Simulation summary

wolframite-type scandium tantalate by DFT (PBEsol) → bulk modulus B0 184 GPa